Simulation summary

## tetragonal Ba2InZrO6 (P4/mmm, No. 123)
r²SCAN results
interband ε2 (0.5 eV): 8.5
interband ε2 (0.75 eV): 4.3
interband ε2 (1 eV): 2.6
interband ε2 (1.25 eV): 2.2
interband ε2 (1.5 eV): 1.0
interband ε2 (2 eV): 0.09

## orthorhombic LaZr2 (Cmcm, No. 63)
r²SCAN results
interband ε2 (3 eV): 13
interband ε2 (5 eV): 5.7

## orthorhombic BaMg4Si2 (Cmmm, No. 65)
r²SCAN results
interband ε2 (0.5 eV): 15
interband ε2 (0.75 eV): 21
interband ε2 (1 eV): 17
interband ε2 (1.25 eV): 17
interband ε2 (1.5 eV): 21
interband ε2 (2 eV): 29

## monoclinic Sc6Bi5Te (C2/m, No. 12)
r²SCAN+rVV10 results
interband ε2 (0.5 eV): 4.7
interband ε2 (0.75 eV): 9.0
interband ε2 (1 eV): 12
interband ε2 (1.25 eV): 12
interband ε2 (1.5 eV): 13
interband ε2 (2 eV): 16

## NbPt5Zn4 (P4/mmm)
r²SCAN results
interband ε2 (3 eV): 11
interband ε2 (5 eV): 8.1

## NbGa2 (I41/amd)
r²SCAN results
interband ε2 (3 eV): 15
interband ε2 (5 eV): 13

## monoclinic Au5Ga2Sn2 (C2/m, No. 12)
r²SCAN results
interband ε2 (3 eV): 9.9
interband ε2 (5 eV): 4.4

## tetragonal Nb2Pd3 (I4/mmm, No. 139)
r²SCAN results
interband ε2 (3 eV): 15
interband ε2 (5 eV): 9.9